Pb4SSe2Te in P2/m, I_Te, 1/4 substitution
functional: HSE06
theoretical maximum gap around the Fermi energy: 0.665 eV
theoretical occupied-unoccupied gap: 0.000 eV